Simulation summary

amorphous InGaZnO4 (cooled at 270 K/ps), Ga atom (bonded to 4 O; 3.54 Å from the defect) at interstitial H (charge -1; as a hydroxyl; nearest metals Ga at 2.2 Å, Ga at 2.3 Å, Ga at 2.6 Å, Zn at 2.7 Å and Ga at 2.8 Å) by LAK on r2SCAN geometries (remark: such values missed their lab check; a learned potential made the glass; metals trap two of the electrons, and in HSE06 such forms are almost never as stable as charge +1; includes a lasting rearrangement of the glass) → quadrupole coupling C_Q of ⁷¹Ga 11.4 MHz